Calculated properties

reduced-density amorphous InGaZnO$_{4}$ (ρ = 5.53 g cm⁻³), O atom (neighbours Zn at 1.95 Å (which has 4 O), Zn at 1.96 Å (5 O), In at 2.21 Å (6 O), In at 2.28 Å (6 O)), defect-free, quenched sample 8, 1 eV broadening, energy scale calibrated to ZnO's measured peak / r²SCAN with a full core hole (remark: such values missed their lab check; a learned potential made the glass) / oxygen K-edge XAS onset (0.25 Mb cross-section threshold) 531.96 eV / intensity-weighted mean energy of the O K-edge absorption (528–548 eV) 538.50 eV / O K-edge XANES peak energy (peak 1 of 2) 534.2 eV / photon energy of O K-edge absorption peak 2 of 2 538.7 eV